DFT results

C7H10CuF6NS2 (C2/c, no. 15) by r2SCAN+rVV10 → distance to the next valence band 0.00 eV
K2Cu(CO3)(PO4) (P-1) by r²SCAN → field gradient Vzz (Cu) -17.1 ×10²¹ V/m², field gradient's asymmetry (Cu) 0.04, quadrupole coupling size (Cu) 90.9 MHz, highest NQR line (Cu) 45.5 MHz, field gradient Vzz (C) 2.75 ×10²¹ V/m², field gradient's asymmetry (C) 0.59